DFT results

Formula, Symmetry, System, Theory, Remark, Result, lab value
tetragonal CoMnGe, I4mm, -, DFT (PBEsol), doubtful, unit-cell parameter c 8.810 Å, -
CO2, P42/mnm, -, HSE06+D3, -, unit-cell parameter c 4.817 Å; density 1.613 g/cm^3; ⟨dNN⟩ 1.162 Å; minimum first-shell distance around O 1.162 Å; d_max from O to its first coordination shell 1.162 Å, "CO2 (dry ice, Pa-3): density 1560 kg/m³"
tetragonal Ga₂Mn₅Ge, I4̄m2, +2% (001) biaxial strain, DFT (PBEsol), "not the ground state; doubtful: the cells may be in different spin or electronic states, so their differences needn't come from the stated change", unit-cell parameter c 13.85 Å; density 8.139 g/cm^3; ⟨dNN⟩ 2.548 Å; minimum first-shell distance around Mn 2.536 Å; d_max from Mn to its first coordination shell 2.678 Å; perpendicular strain ε⊥ along the (001) normal -2.092 %, -
InBiSe2, R3m, +1% uniaxial strain along [1-100], r2SCAN+rVV10, -, unit-cell parameter c 23.34 Å; density 6.821 g/cm^3; ⟨dNN⟩ 2.960 Å; minimum first-shell distance around Se 2.894 Å; d_max from Se to its first coordination shell 3.037 Å; mean transverse strain ε_trans -0.330 %, -
rhombohedral CdMgSeTe, R3m, +2% (101̄0) biaxial strain, HSE06 hybrid DFT, -, unit-cell parameter c 22.19 Å; density 4.530 g/cm^3; ⟨dNN⟩ 2.695 Å; minimum first-shell distance around Cd 2.690 Å; d_max from Cd to its first coordination shell 2.805 Å; perpendicular strain ε⊥ along the (101̄0) normal -1.859 %, -
tetragonal Ni₅Pt₂Fe₂Mn, P4/mmm, under uniaxial strain of +0.5% in the [100] direction, DFT (PBEsol), -, unit-cell parameter c 17.49 Å; density 11.89 g/cm^3; ⟨dNN⟩ 2.505 Å; minimum first-shell distance around Fe 2.471 Å; d_max from Fe to its first coordination shell 2.612 Å; mean transverse strain ε_trans -0.155 %, -
TiFe2B4, Immm, -, DFT (PBEsol), doubtful, unit-cell parameter c 12.53 Å, -
trigonal Ga₄Tl₄Se₇Te, P3m1, -, r2SCAN+D3(BJ), doubtful, unit-cell parameter c 33.05 Å, -
tetragonal HgBaAsF, P4/nmm, at 3 gigapascals, r2SCAN meta-GGA, doubtful, unit-cell parameter c 9.010 Å, -
tetragonal Al₄Au₃La₂Ge, P4̄m2, under uniaxial strain of -3% in the [100] direction, r2SCAN meta-GGA, -, unit-cell parameter c 10.53 Å; density 8.515 g/cm^3; ⟨dNN⟩ 2.706 Å; minimum first-shell distance around Au 2.505 Å; d_max from Au to its first coordination shell 2.620 Å; mean transverse strain ε_trans 0.988 %, -
tetragonal BiY₂O₂, I4/mmm, under uniaxial strain of +3.6% in the [100] direction, r2SCAN meta-GGA, -, unit-cell parameter c 13.43 Å; density 6.811 g/cm^3; ⟨dNN⟩ 2.479 Å; minimum first-shell distance around O 2.206 Å; d_max from O to its first coordination shell 2.261 Å; mean transverse strain ε_trans -1.201 %, "unstrained BiY2O2 (ThCr2Si2 type, I4/mmm): a = 3.873, c = 13.264 Å (polycrystal, nominal O content x = 1.6, excess interstitial O, powder XRD Rietveld)"
χ-Co₃W, -, +1.6% (101̄0) biaxial strain, DFT (PBEsol), -, unit-cell parameter c 4.109 Å; density 13.15 g/cm^3; ⟨dNN⟩ 2.461 Å; minimum first-shell distance around Co 2.445 Å; d_max from Co to its first coordination shell 2.643 Å; perpendicular strain ε⊥ along the (101̄0) normal -1.087 %, "unstrained Co3W (Ni3Sn type (D0_19), P63/mmc): a = 5.13, c = 4.13 Å (X-ray diffraction)"
hexagonal K₆AsBi, P6̄m2, -1% (101̄0) biaxial strain, HSE06 hybrid DFT, -, unit-cell parameter c 10.54 Å; density 2.616 g/cm^3; ⟨dNN⟩ 3.423 Å; minimum first-shell distance around Bi 3.461 Å; d_max from Bi to its first coordination shell 3.991 Å; perpendicular strain ε⊥ along the (101̄0) normal 0.721 %, -
rhombohedral CuRhMg₂O₆, R3, under uniaxial strain of +2% in the [112̄0] direction, r2SCAN meta-GGA, -, unit-cell parameter c 13.36 Å; density 5.172 g/cm^3; ⟨dNN⟩ 1.951 Å; minimum first-shell distance around Rh 1.925 Å; d_max from Rh to its first coordination shell 2.018 Å; mean transverse strain ε_trans -0.651 %, -
Sc3Cd2In, P4/mmm, +2.4% biaxial strain in the (100) plane, r2SCAN meta-GGA, -, unit-cell parameter c 10.87 Å; density 5.863 g/cm^3; ⟨dNN⟩ 3.069 Å; minimum first-shell distance around Cd 3.050 Å; d_max from Cd to its first coordination shell 3.082 Å; perpendicular strain ε⊥ along the (100) normal -3.126 %, -
tetragonal cobalt distannide, I4/mcm, under uniaxial strain of +1% in the [100] direction, r2SCAN meta-GGA, -, unit-cell parameter c 5.419 Å; density 9.037 g/cm^3; ⟨dNN⟩ 2.713 Å; minimum first-shell distance around Sn 2.715 Å; d_max from Sn to its first coordination shell 3.444 Å; mean transverse strain ε_trans -0.210 %, "unstrained CoSn2 (CuAl2 type, I4/mcm): a = 6.36, c = 5.45 Å (X-ray diffraction)"
NbNi8, I4/mmm, +0.75% biaxial strain in the (100) plane, DFT (PBEsol), -, unit-cell parameter c 3.569 Å; density 9.337 g/cm^3; ⟨dNN⟩ 2.455 Å; minimum first-shell distance around Nb 2.504 Å; d_max from Nb to its first coordination shell 2.536 Å; perpendicular strain ε⊥ along the (100) normal -0.579 %, -
Pd4Ag, R-3m, -1% uniaxial strain along [11-20], r2SCAN meta-GGA, -, unit-cell parameter c 34.51 Å; density 11.55 g/cm^3; ⟨dNN⟩ 2.754 Å; minimum first-shell distance around Pd 2.754 Å; d_max from Pd to its first coordination shell 2.841 Å; mean transverse strain ε_trans 0.364 %, -
hexagonal Zr₄ZnC₂Bi, P6̄m2, +1% (101̄0) biaxial strain, r2SCAN meta-GGA, -, unit-cell parameter c 14.53 Å; density 7.588 g/cm^3; ⟨dNN⟩ 2.501 Å; minimum first-shell distance around Bi 3.166 Å; d_max from Bi to its first coordination shell 3.427 Å; perpendicular strain ε⊥ along the (101̄0) normal -0.766 %, -
Fe5Co2Pt2Ni, P4mm, +1.2% biaxial strain in the (100) plane, DFT (PBEsol), -, unit-cell parameter c 16.79 Å; density 11.60 g/cm^3; ⟨dNN⟩ 2.507 Å; minimum first-shell distance around Ni 2.476 Å; d_max from Ni to its first coordination shell 2.715 Å; perpendicular strain ε⊥ along the (100) normal -0.981 %, -
ZrMo2O8, P-3m1, -, r2SCAN+D3(BJ), doubtful, unit-cell parameter c 5.696 Å, -
CuNi2IO6, R3, -, DFT (PBEsol), "doubtful: the cells may be in different spin or electronic states, so their differences needn't come from the stated change", unit-cell parameter c 13.28 Å, -
tetragonal VHfO₄, I4₁md, under uniaxial strain of +0.5% in the [100] direction, r2SCAN meta-GGA, -, unit-cell parameter c 6.071 Å; density 7.279 g/cm^3; ⟨dNN⟩ 1.939 Å; minimum first-shell distance around V 1.906 Å; d_max from V to its first coordination shell 2.018 Å; mean transverse strain ε_trans -0.066 %, -
rhombohedral In₂Ag₃Cu₃, R3̄m, +3% (101̄0) biaxial strain, r2SCAN meta-GGA, -, unit-cell parameter c 14.14 Å; density 9.340 g/cm^3; ⟨dNN⟩ 2.805 Å; minimum first-shell distance around Cu 2.805 Å; d_max from Cu to its first coordination shell 2.956 Å, -